Crystal; Symmetry; Case; Functional; Remark; Result
NF3 adsorbed on α-cristobalite SiO2(101) with 4.9 Si-CH3 per nm²; -; coverage 0.61 per nm², intact; ωB97M-V//r2SCAN+rVV10; "not checked against measurements; at best metastable, as a reacted form is lower in r2SCAN+rVV10"; adsorption energy (negative if bound) -0.19 eV
Al3Zr (zirconium trialuminide); No. 139; D0_23-ordered, no deviation from stoichiometry; r2SCAN + transition-state theory with r2SCAN vibrations; "this method missed its lab check on diffusion in compounds; a lower path may exist"; "Arrhenius activation energy at 300 °C of the net-transport (not tracer) diffusivity of whole formula units (in the basal plane) 4.41 eV; log10 of the net-transport (not tracer) diffusivity of whole formula units in cm²/s at 100 °C (in the basal plane) -59.9; log10 of the net-transport (not tracer) diffusivity of whole formula units in cm²/s at 300 °C (in the basal plane) -39.1; log10 of the net-transport (not tracer) diffusivity of whole formula units in cm²/s at 400 °C (in the basal plane) -33.3; prefactor of the net-transport (not tracer) diffusivity of whole formula units (in the basal plane) 0.5 cm²/s; activation volume of the net-transport (not tracer) diffusivity of whole formula units (in the basal plane) 1.56 atomic volumes"
4H-polytype SiC, (000-1) surface with bilayer steps, remaining dangling bonds terminated by H; -; "reaction C2H2(g) → C2H2* (addition to dangling bonds; one C atom bonds to each site) at an atom of a step's edge and a top atom bonded to it (bare Si and bare C), surface cell area 2.62 nm²"; transition-state theory on rev-vdW-DF2//r2SCAN+rVV10; r2SCAN+rVV10 missed its lab check on barriers; "log10 of the rate of crossing the barrier in s⁻¹ (from the gas at 1 Torr, per free site, 1100 °C) 3.2; log10 of the rate of crossing the barrier in s⁻¹ (from the gas at 1 Torr, per free site, 1350 °C) 3.2; log10 of the rate of crossing the barrier in s⁻¹ (from the gas at 1 Torr, per free site, 1600 °C) 3.2"
hydroxyl-terminated α-Al2O3(0001) at a bridging OH coverage of 15.3 nm⁻²; -; "C atom (in C4H10AlO; bonded to 3 H and Al) of the adsorbed product of the step O-H* + AlMe2(OiPr) → O-AlMe(OiPr)* + CH4, surface concentration Γ = 0.73 nm⁻²"; PBEsol ΔSCF on r2SCAN+rVV10 geometries; "its lab check passed, but had no case like this; the product may have lower forms"; core-level C 1s binding energy (from the vacuum level of the adsorbate-free surface, calibrated to one measured line) 287.53 eV
amorphous form of In2O3; -; "O atom (bonded to 3 In; to 4 In without the defect; 2.04 Å from the defect) at interstitial H (charge -1; as a hydroxyl; nearest metals In at 2.6 Å, In at 2.7 Å, In at 3.0 Å, In at 3.1 Å and In at 3.2 Å)"; HSE06 on r2SCAN geometries; "such values missed their lab check; a learned potential made the glass; it may ionize in a larger cell; metals trap two of the electrons, and in HSE06 such forms are almost never as stable as charge +1; includes a lasting rearrangement of the glass"; quadrupole coupling C_Q of ¹⁷O 3.48 MHz
Al(CH3)3F adsorbed on Al-terminated RuAl(100); -; -; rev-vdW-DF2; -; "shortest bond from adsorbate Al to surface Al 2.63 Å; shortest bond from adsorbate Al to surface Ru 2.67 Å; shortest bond from adsorbate C to surface Al 2.16 Å; shortest bond from adsorbate F to surface Al 1.82 Å; longest Al-C bond length within the adsorbate 2.32 Å; Al-F bond length within the adsorbate 1.97 Å"
bilayer van der Waals heterostructure of HfS2 on ZrS2 in the antiparallel AbC BaC configuration; -; stacking sequence read from the bottom up, capital letters denote anions, lattice-matched by strain; optB86b-vdW; "not checked against measurements; sensitive to the choice of valence shells"; "energy relative to AbC AcB stacking 2.33 meV per unit cell; interlayer spacing between the facing atomic planes 3.017 Å"
wurtzite Al0.75Sc0.25N with Be on 18.8% of the cation sites and compensating vacancies on 6.25% of the N sites; -; stress-free, one quasi-random Al27Sc12Be9N45 cell, uniform polarization reversal through the layered hexagonal structure; r2SCAN; not checked against measurements; "switching barrier 100.9 meV per formula unit; energy of the reversed state relative to the start, with the dopants left in place 7.4 meV per formula unit; spontaneous polarization (half the charge switched along c) 91.9 μC/cm²"